Calculated properties

N2 Ti1 V2 W1 (Imm2) | rev-vdW-DF2 (remark: doubtful: it includes the strain energy of another functional's geometry) | formation energy: -0.90 eV/atom